Q: What does DD-RSH-CAM give for Hf on Si's site in zinc-blende GeSi (F-43m)?
A: The minimum Hf–Ge interatomic distance in charge state +1 is 2.62 Å, the off-center displacement of Hf (charge state +1) is 2.02 Å, the minimum Hf–Ge interatomic distance in charge state 0 is 2.55 Å and the off-center displacement of Hf (charge state 0) is 0.99 Å.